Q: What does PBEsol+DMFT give for 1T-TiSe2 (No. 164)?
A: The largest long-lived d-shell local moment in the paramagnetic state is 0.053 Bohr magnetons, the largest instantaneous d-shell magnetic moment is 1.470 Bohr magnetons and the quasiparticle mass enhancement factor m*/mb is 1.096.

Task: estimate the AM05 result for BiNiLa (No. 216).
Answer: c44 28.77 GPa, Voigt-Reuss-Hill Poisson ratio ν_VRH 0.272, polycrystalline longitudinal sound velocity 3.828 km/s, aggregate shear-wave velocity VS 2.143 km/s and Debye characteristic temperature from elastic data 245.3 K

Task: estimate the HSE result for Mg3Cu3S4Te2 (P3m1) (at 4 GPa).
Answer: atomic volume 21.2 A^3/atom

Q: What does HISS give for LiC2O2 (No. 12) (+2% biaxial strain in the (010) plane, other dimensions held)?
A: The min. optical phonon freq. at Γ (imag. as negative) is 97.72 cm-1.

Q: What does GGA-PBEsol give for Sr3BAsO3 (No. 194)?
A: The electron effective mass m* is 0.25 m₀.

Q: What does GAM give for K3HCl2 (P-3m1)?
A: The calculated energy gap is 3.40 eV.

Q: What does GGA-PBEsol give for Sr3Zn2P4 (C2/m)?
A: The K0 is 59 GPa.

Q: What does HSE give for ZnCuIr2 (No. 99)?
A: The K0 is 197 GPa.